Compound & Symmetry & Theory & Holes' deformation potential [eV] \\
\hline
Cd2Zn2Te3Se & C2, No. 5 & strained cells' levels (r2SCAN, without spin-orbit coupling) & 2.1 \\